Simulation summary

Formula & Case & Theory & Remark & Result \\
\hline
*AlCl3 → *AlCl2 + *Cl on the Al/Ni-terminated NiAl(110) facet & - & harmonic transition-state theory on RPBE//rev-vdW-DF2 & - & log10 of the forward rate constant in s⁻¹ (200 °C) 7.9; log10 of the forward rate constant in s⁻¹ (300 °C) 8.7; log10 of the forward rate constant in s⁻¹ (400 °C) 9.3; log10 of the backward rate constant in s⁻¹ (300 °C, per site at unit coverages) 11.3; log10 of the reaction probability per collision from the gas (300 °C) -1.3 \\
reaction Rh(C2H4)(Cp)* → Rh(Cp)* + C2H4* on Si-terminated MnP-type RhSi(011) (axes b < a < c) & - & harmonic transition-state theory on rev-vdW-DF2 & this method missed its lab check on barriers & log10 of the forward rate constant in s⁻¹ (200 °C) 8.4; log10 of the forward rate constant in s⁻¹ (300 °C) 9.4; log10 of the forward rate constant in s⁻¹ (400 °C) 10.1; log10 of the backward rate constant in s⁻¹ (300 °C, per site at unit coverages) 3.7 \\
the reaction CH3C* → CH2C* + H* on Si-terminated NiSi2(111) & - & harmonic transition-state theory on RPBE//rev-vdW-DF2 & - & log10 of the forward rate constant in s⁻¹ (200 °C) 3.0; log10 of the forward rate constant in s⁻¹ (300 °C) 4.8; log10 of the forward rate constant in s⁻¹ (400 °C) 6.0; log10 of the backward rate constant in s⁻¹ (300 °C, per site at unit coverages) 4.9 \\
CH3CH(CH3)O(ads) → CH3CHCH3(ads) + O(ads) on Al-terminated γ-TiAl(110) & - & harmonic transition-state theory on optB88-vdW//rev-vdW-DF2 & the same calculation in rev-vdW-DF2 missed its lab check on barriers & log10 of the forward rate constant in s⁻¹ (200 °C) 5.3; log10 of the forward rate constant in s⁻¹ (300 °C) 6.7; log10 of the forward rate constant in s⁻¹ (400 °C) 7.8; log10 of the backward rate constant in s⁻¹ (300 °C, per site at unit coverages) -2.5 \\
Al(C2H5)2 + TaI5 → Al(C2H5)2I + TaI4 reaction with all species adsorbed on Al-terminated Al3Ta(110) & - & harmonic transition-state theory on optB88-vdW//rev-vdW-DF2 & the same calculation in rev-vdW-DF2 missed its lab check on barriers; a lower minimum lies just before the saddle; further bonds break past the saddle & log10 of the forward rate constant in s⁻¹ (200 °C, per site at unit coverages) 13.0; log10 of the forward rate constant in s⁻¹ (300 °C, per site at unit coverages) 13.1; log10 of the forward rate constant in s⁻¹ (400 °C, per site at unit coverages) 13.1 \\
CCHCHCCHCC(ads) → CHCHC(ads) + CCHCC(ads) on Ru(10-15) & - & harmonic transition-state theory on optB88-vdW//rev-vdW-DF2 & the same calculation in rev-vdW-DF2 missed its lab check on barriers & log10 of the forward rate constant in s⁻¹ (200 °C) 0.2; log10 of the forward rate constant in s⁻¹ (300 °C) 2.5; log10 of the forward rate constant in s⁻¹ (400 °C) 4.1; log10 of the backward rate constant in s⁻¹ (300 °C, per site at unit coverages) 2.7 \\
reaction COH* → OH* + C* on Si-terminated hexagonal MoSi2(10-11) & - & harmonic transition-state theory on rev-vdW-DF2 & this method missed its lab check on barriers & log10 of the forward rate constant in s⁻¹ (200 °C) 5.4; log10 of the forward rate constant in s⁻¹ (300 °C) 6.7; log10 of the forward rate constant in s⁻¹ (400 °C) 7.5; log10 of the backward rate constant in s⁻¹ (300 °C, per site at unit coverages) -6.1 \\
decomposition of surface-bound CHC(O)CH2O to surface-bound CH2C(CH)O and oxygen adatom on Cu(111) & - & harmonic transition-state theory on r2SCAN+rVV10//rev-vdW-DF2 & the same calculation in rev-vdW-DF2 missed its lab check on barriers & log10 of the forward rate constant in s⁻¹ (200 °C) 1.6; log10 of the forward rate constant in s⁻¹ (300 °C) 3.6; log10 of the forward rate constant in s⁻¹ (400 °C) 5.1; log10 of the backward rate constant in s⁻¹ (300 °C, per site at unit coverages) 6.4 \\
H loss from adsorbed Mo(NH3)(PF3) to give Mo(NH2)(PF3)* and H* on β-Mo2N(001) with Mo/N termination & - & harmonic transition-state theory on optB88-vdW//rev-vdW-DF2 & the same calculation in rev-vdW-DF2 missed its lab check on barriers & log10 of the forward rate constant in s⁻¹ (200 °C) 6.1; log10 of the forward rate constant in s⁻¹ (300 °C) 7.2; log10 of the forward rate constant in s⁻¹ (400 °C) 7.9; log10 of the backward rate constant in s⁻¹ (300 °C, per site at unit coverages) -1.7 \\
splitting of chemisorbed AlCl2 into adsorbed AlCl and a chlorine adatom on Al-terminated Al3Ti(110) & - & harmonic transition-state theory on r2SCAN+rVV10//rev-vdW-DF2 & the same calculation in rev-vdW-DF2 missed its lab check on barriers & log10 of the forward rate constant in s⁻¹ (200 °C) 8.5; log10 of the forward rate constant in s⁻¹ (300 °C) 9.2; log10 of the forward rate constant in s⁻¹ (400 °C) 9.7; log10 of the backward rate constant in s⁻¹ (300 °C, per site at unit coverages) 12.0 \\
Mo(PF2)(PF3)3(ads) → Mo(PF2)(PF3)2(ads) + PF3(ads) on Mo(110) & - & harmonic transition-state theory on r2SCAN+rVV10//rev-vdW-DF2 & the same calculation in rev-vdW-DF2 missed its lab check on barriers; no saddle, as the path falls straight to the products & log10 of the forward rate constant in s⁻¹ (200 °C) 9.1; log10 of the forward rate constant in s⁻¹ (300 °C) 9.9; log10 of the forward rate constant in s⁻¹ (400 °C) 10.4; log10 of the backward rate constant in s⁻¹ (300 °C, per site at unit coverages) 6.7 \\
reaction Ru(Me-amd)2* → Ru(CH3NC(CH3)NCH2)(Me-amd)* + H* on Ru/Si-terminated CsCl-type RuSi(110) & Me-amd: N,N'-dimethylacetamidinate & harmonic transition-state theory on RPBE//rev-vdW-DF2 & the barrier may be far too high, as the path may not begin at the reactant's lowest pose & log10 of the forward rate constant in s⁻¹ (200 °C) 1.6; log10 of the forward rate constant in s⁻¹ (300 °C) 3.8; log10 of the forward rate constant in s⁻¹ (400 °C) 5.3; log10 of the backward rate constant in s⁻¹ (300 °C, per site at unit coverages) 6.7 \\
reaction Al(N(CH3)2)(dmap)* → Al(N(CH3)2)* + dmap* on Al-terminated θ-CuAl2(001) & dmap: 1-dimethylamino-2-propoxide & harmonic transition-state theory on r2SCAN+rVV10//rev-vdW-DF2 & the same calculation in rev-vdW-DF2 missed its lab check on barriers & log10 of the forward rate constant in s⁻¹ (200 °C) -4.7; log10 of the forward rate constant in s⁻¹ (300 °C) -1.5; log10 of the forward rate constant in s⁻¹ (400 °C) 0.7; log10 of the backward rate constant in s⁻¹ (300 °C, per site at unit coverages) -2.4 \\
cleavage of adsorbed CH3CHCH3 into adsorbed CH3CCH3 and one H adatom on the Si-terminated (021) face of TiSi2 in the C49 structure (lattice constants ordered a < c < b) & - & harmonic transition-state theory on RPBE//rev-vdW-DF2 & the saddle has no imaginary mode on a rigid slab & log10 of the forward rate constant in s⁻¹ (200 °C) 1.3; log10 of the forward rate constant in s⁻¹ (300 °C) 3.3; log10 of the forward rate constant in s⁻¹ (400 °C) 4.7; log10 of the backward rate constant in s⁻¹ (300 °C, per site at unit coverages) 8.9 \\
*CH3CCHC(CH2)O → *CH3CCHCCH2 + *O on the Co/Si-terminated CoSi(100) facet & - & harmonic transition-state theory on r2SCAN+rVV10//rev-vdW-DF2 & the same calculation in rev-vdW-DF2 missed its lab check on barriers; the slab's lower magnetic state isn't used & log10 of the forward rate constant in s⁻¹ (200 °C) 4.1; log10 of the forward rate constant in s⁻¹ (300 °C) 5.6; log10 of the forward rate constant in s⁻¹ (400 °C) 6.6; log10 of the backward rate constant in s⁻¹ (300 °C, per site at unit coverages) -0.6 \\
SiH2N(CH3)2* → N(CH3)2* + SiH2* on Si-terminated Mo3Si(110) & - & harmonic transition-state theory on RPBE//rev-vdW-DF2 & further bonds break past the saddle & log10 of the forward rate constant in s⁻¹ (200 °C) 6.2; log10 of the forward rate constant in s⁻¹ (300 °C) 7.6; log10 of the forward rate constant in s⁻¹ (400 °C) 8.6; log10 of the backward rate constant in s⁻¹ (300 °C, per site at unit coverages) 9.8 \\
the reaction HI* → H* + I* on W(110) & - & harmonic transition-state theory on optB88-vdW//rev-vdW-DF2 & the same calculation in rev-vdW-DF2 missed its lab check on barriers; the saddle is mainly another motion than the bond's breaking & log10 of the forward rate constant in s⁻¹ (200 °C) 12.5; log10 of the forward rate constant in s⁻¹ (300 °C) 12.5; log10 of the forward rate constant in s⁻¹ (400 °C) 12.6; log10 of the backward rate constant in s⁻¹ (300 °C, per site at unit coverages) -7.5; log10 of the reaction probability per collision from the gas (300 °C) 0.0 \\
reaction Ta(N(CH3)2)3(NH2)* + H* → Ta(N(CH3)2)2(NH2)* + HN(CH3)2* on N-terminated ε-TaN(10-11) & - & harmonic transition-state theory on rev-vdW-DF2 & this method missed its lab check on barriers & log10 of the forward rate constant in s⁻¹ (200 °C, per site at unit coverages) -8.8; log10 of the forward rate constant in s⁻¹ (300 °C, per site at unit coverages) -4.9; log10 of the forward rate constant in s⁻¹ (400 °C, per site at unit coverages) -2.2; log10 of the backward rate constant in s⁻¹ (300 °C, per site at unit coverages) -3.6 \\
step with initial state CN* and final state C* + N* on Ir (111) & - & harmonic transition-state theory on RPBE//rev-vdW-DF2 & - & log10 of the forward rate constant in s⁻¹ (200 °C) -4.9; log10 of the forward rate constant in s⁻¹ (300 °C) -1.9; log10 of the forward rate constant in s⁻¹ (400 °C) 0.2; log10 of the backward rate constant in s⁻¹ (300 °C, per site at unit coverages) -3.4 \\
reaction (EtCp)* → cyclo[C(CHCH3)CHCHCHCH]* + H* on Al/Co-terminated CoAl(110) & - & harmonic transition-state theory on RPBE//rev-vdW-DF2 & - & log10 of the forward rate constant in s⁻¹ (200 °C) 8.6; log10 of the forward rate constant in s⁻¹ (300 °C) 9.2; log10 of the forward rate constant in s⁻¹ (400 °C) 9.7; log10 of the backward rate constant in s⁻¹ (300 °C, per site at unit coverages) 6.4 \\
CO2* → CO* + O* step on the Si-terminated PtSi(011) slab (axes b < a < c) & - & harmonic transition-state theory on r2SCAN+rVV10//rev-vdW-DF2 & the same calculation in rev-vdW-DF2 missed its lab check on barriers & log10 of the forward rate constant in s⁻¹ (200 °C) 10.1; log10 of the forward rate constant in s⁻¹ (300 °C) 10.8; log10 of the forward rate constant in s⁻¹ (400 °C) 11.2; log10 of the reaction probability per collision from the gas (300 °C) -0.1 \\
the reaction CH3OH* → CH3* + OH* on Rh(111) & - & harmonic transition-state theory on rev-vdW-DF2 & this method missed its lab check on barriers & log10 of the forward rate constant in s⁻¹ (200 °C) -5.7; log10 of the forward rate constant in s⁻¹ (300 °C) -2.5; log10 of the forward rate constant in s⁻¹ (400 °C) -0.2; log10 of the backward rate constant in s⁻¹ (300 °C, per site at unit coverages) -4.9; log10 of the reaction probability per collision from the gas (300 °C) -13.1 \\
reaction Ti(cyclo[CCHCHCHCHCH])* → Ti* + cyclo[CCHCHCHCHCH]* on Si-terminated TiSi(210) (axes b < c < a) & - & harmonic transition-state theory on optB88-vdW//rev-vdW-DF2 & the same calculation in rev-vdW-DF2 missed its lab check on barriers & log10 of the forward rate constant in s⁻¹ (200 °C) -7.7; log10 of the forward rate constant in s⁻¹ (300 °C) -4.0; log10 of the forward rate constant in s⁻¹ (400 °C) -1.3; log10 of the backward rate constant in s⁻¹ (300 °C, per site at unit coverages) 10.9 \\
the reaction SiBrCl2* → SiBrCl* + Cl* on Si-terminated tetragonal WSi2(112) & - & harmonic transition-state theory on optB88-vdW//rev-vdW-DF2 & the same calculation in rev-vdW-DF2 missed its lab check on barriers & log10 of the forward rate constant in s⁻¹ (200 °C) 9.3; log10 of the forward rate constant in s⁻¹ (300 °C) 9.8; log10 of the forward rate constant in s⁻¹ (400 °C) 10.2; log10 of the backward rate constant in s⁻¹ (300 °C, per site at unit coverages) 6.6 \\